Q: What does DFT (r2SCAN) give for NiK₃CsO₄ (space group Cm, No. 8)?
A: The formation energy from the elements is -1.25 eV per atom.

Q: What does r²SCAN+D3(BJ)-ATM give for a neutral zinc vacancy (V_Zn) in ZnCdO₂ (space group I4̄2d, No. 122) (periodic cell with 32 atoms)?
A: The calculated largest spacing between adjacent energy levels near the Fermi level is 0.452 eV and the calculated energy gap between occupied and unoccupied states is 0.000 eV.

Task: estimate the rVV10 result for a gallium substitutional on aluminum (Ga_Al) in AlCu₃Te₄ (space group P4̄3m, No. 215) (substitution level 1/4) (remark: doubtful: it includes the strain energy of another functional's geometry).
Answer: energy of substitution 0.60 eV

Task: estimate the WC result for the (101) surface of NiPtTa₄ (space group P4/mcc, No. 124) (film thickness 5.9 Å).
Answer: workfunction 3.94 eV

Task: estimate the DFT (r2SCAN) result for the (10-10) surface of AuCoS2 (space group R-3m) (4.8 Å film) (remark: doubtful: it includes the strain energy of another functional's geometry).
Answer: surface energy γ 1.00 J/m²

Q: What does DFT (r2SCAN) give for a lithium substitutional on silver (Li_Ag) in SnAgY₂ (space group P4/mmm, No. 123) (substitution level 1/8)?
A: The a-axis length is 5.028 angstrom, the c-axis length is 4.018 angstrom, the average distance from the impurity site to the 14 nearest atoms is 3.414 angstrom and the relative change in volume per atom is 0.355 %.

Task: estimate the hybrid DFT (HSE06) result for SnAl₅Sr₂Ba₃ (space group P6̄m2, No. 187) (remark: doubtful).
Answer: N(E) within ~0.4 eV of EF 0.306 states/eV per atom

Q: What does hybrid DFT (HSE06) give for a zinc substitutional on copper (Zn_Cu) (site 5 of 5) in Cu₅Sc₅O₁₃ (space group P1, No. 1) (substitution level 1/10) (remark: doubtful: the cells may be in different spin or electronic states, so their differences needn't come from the stated change)?
A: The calculated largest spacing between adjacent energy levels near the Fermi level is 0.875 eV, the calculated energy gap between occupied and unoccupied states is 0.875 eV, the net spin magnetic moment per cell is 3 μ_B and the highest spin magnetic moment among all atomic sites is 0.692 μ_B.